Fe$_{17}$Tb$_{2}$C (C2/m) by r²SCAN -> shear modulus of elasticity 80 GPa, elastic modulus (E) 202 GPa
CrTa$_{4}$Si$_{3}$ (I4/mcm) by r²SCAN -> shear modulus of elasticity 139 GPa, elastic modulus (E) 344 GPa